First-principles data

1. amorphous In-Ga-Zn oxide (In:Ga:Zn = 4:1:1), Zn atom (bonded to 4 O; 3.80 Å from the defect) at an O vacancy holding one H (charge -1; as H on metal; the missing O was bonded to 3 In and 1 Ga; nearest metals In at 2.2 Å, In at 2.2 Å, Ga at 2.6 Å, In at 2.9 Å and In at 3.0 Å): DFT-r2SCAN (remark: not checked against measurements; a learned potential made the glass; metals trap two of the electrons, and in HSE06 such forms are almost never as stable as charge +1; includes a lasting rearrangement of the glass; without the cell's charged background, about 0.2 eV higher per unit of positive charge; with the core hole its sign may differ) ΔE_B(Zn 1s, initial state) with respect to the pristine-film Zn average 0.33 eV, initial-state chemical shift of the Zn 1s XPS binding energy from the same atom's defect-free value 0.07 eV
2. Nb₂B₃ (Cmcm): r²SCAN + Boltzmann transport (remark: this method missed its lab check) ρ_a(373 K), phonon-limited 16.3 μΩ cm, electron-phonon resistivity at 373 K along [010] 22.6 μΩ cm, electron-phonon resistivity at 373 K along [001] 12.2 μΩ cm, phonon-limited electrical resistivity at 373 K, averaged over directions 16.0 μΩ cm
3. the gas-phase reaction Sn(NMe2)4 + NH3 → Sn(NH2)(NMe2)3 + HNMe2: r²SCAN-D4//PBE0-D3(BJ) (remark: not checked against measurements) ΔH_298K for the reaction -0.8 kJ/mol
4. RuAl(110) (clean surface), In atom (in ClIn; bonded to Cl, and to 2 Ru of the surface) of reacted InCl3 (split into ClIn (on Ru) and 2 × Cl (on Al and Ru)), coverage 1.00 per nm²: PBEsol ΔSCF on r²SCAN+rVV10 geometries (remark: its lab check passed, but had no case like this; its calibration, in a metal, may not carry over; other products may be lower) E_B(In 3d5/2) (E_F = 0, calibrated to one experimental line) 443.85 eV
5. hexagonal BN, Pt-for-B substitution: r²SCAN+rVV10 (remark: the spin is unsure) unpaired electron count at charge +1 0.0, unpaired electron count at charge 0 1, unpaired electron count at charge -1 2, unpaired electron count at charge -2 1, unpaired electron count at charge -3 0.0, μ_Pt in the PAW sphere at defect charge state q = 0 0.42 Bohr magnetons
6. Br atom loss from gaseous VOBr₂ to form VOBr: B2GP-PLYP-D3(BJ)//ωB97X-D3(BJ) (remark: not checked against measurements) ΔE_diss(0 K) 3.66 eV
7. Si(111) with one F on each top Si atom, etch step (*Si)3Si• + Br2(g) → (*Si)3SiBr + Br(g) (the dangling bond taking Br from Br2), 1.15 nm² cell: RPBE//r²SCAN+rVV10 (remark: r2SCAN+rVV10 missed its lab check on barriers; no saddle was found; semilocal DFT tends to lower or remove radicals' barriers; the barrier from the intact adsorbed state is unknown) E_a,overall (largest rise from any state to a later one, incl. desorption) 0.03 eV
8. hydrolytic cleavage of the indium–oxygen bond of the In₂O₃ model compound In(OH)₂(H₂O)-OIn(OH)₂(H₂O) by H2O in an aqueous medium, 3 further explicit waters, in pure water, hydrolysis: ωB97M-V/C-PCM//B3LYP-D4 (remark: this method missed its lab check; the change with temperature is unreliable; the metal has fewer neighbors than in many solids, so may react far more easily than its film; the metal may hold too few waters; ωB97M-V's barriers on metals are below measured ones; forms with a further bridge, which can be much lower, were left out) decadic logarithm of the Eyring–Polanyi rate per bond in s⁻¹ at 80 °C in neat water 5.8, decadic logarithm of the Eyring–Polanyi rate per bond in s⁻¹ at 160 °C in neat water 6.9